First-principles data

When As on Ga's site next to interstitial H in zinc-blende GaAs in F-43m (net spin 1 μB at charge 0 and 0 μB at charge -1) is calculated with HISS (remark: one charge is never the lowest (negative U); such values missed their lab check), the relaxation energy in charge state 0, from the equilibrium geometry of charge state -1 is 0.12 eV, the S_HR in charge state 0, from the geometry of charge state -1 is 5.7, the 1D effective phonon energy ħΩ, charge 0, 0/-1 CCD is 20 meV, the relaxation energy in charge state -1, from the equilibrium geometry of charge state 0 is 0.13 eV, the S_HR in charge state -1, from the geometry of charge state 0 is 5.8 and the 1D effective phonon energy ħΩ, charge -1, 0/-1 CCD is 21 meV.
We ran rev-vdW-DF2 on IrH(PF3)4 adsorbed on Ir(111) precovered with 1.9 PF3 per nm² (1.61 nm² cell) (remark: an adsorbed state may be short-lived; only a state on top of the layer, and a chemisorbed one may have been missed) and found that its longest iridium-phosphorus bond length in the adsorbate is 2.25 Å, its longest fluorine-phosphorus bond length in the adsorbate is 1.58 Å and its intramolecular Ir–H bond length of the adsorbed species is 1.65 Å.
We ran RPBE//rev-vdW-DF2 on the MoF6/SiH4 process for Mo, MoF6(g) + 3 SiH4(g) → Mo(s) + 3 SiF2(g) + 6 H2(g) (remark: this method missed its lab check, putting depositions too far uphill) and found that its reaction energy (electronic) is -1.52 eV, its reaction free energy at 200 °C with each gas at 1 bar is -5.06 eV, its reaction free energy at 300 °C with each gas at 1 bar is -5.74 eV and its reaction free energy at 400 °C with each gas at 1 bar is -6.41 eV.
We ran r2SCAN+rVV10 on La,P-codoped polar orthorhombic HfO2 (Pca2₁) with 3.12% La and 3.12% P on the cation sites (zero pressure, one Hf30LaPO64 SQS) and found that its effective coordination number of O is 3.2 and its mean bond distance of O to its bonded neighbours is 2.091 Å.